| Formula | Functional | Remark | Terrace hopping barrier, upper terrace [eV] | Step-edge diffusion barrier (hopping along the step's foot) [eV] | Step-descent barrier by hopping, from the upper step edge [eV] | Step-edge (Ehrlich–Schwoebel) barrier for interlayer hopping, descent saddle minus terrace saddle [eV] | Activation energy for step descent via the exchange mechanism, starting at the upper edge [eV] | Saddle-point energy for step descent by exchange relative to the terrace-diffusion saddle point [eV] |
|---|---|---|---|---|---|---|---|---|
| single Ta adatom at a square-microfacet (A-type) step on the Re(0001) surface | GGA-PBEsol | the same calculation in r2SCAN+rVV10 missed its lab check on barriers | 0.335 | 0.629 | 1.125 | 1.002 | 0.614 | 0.491 |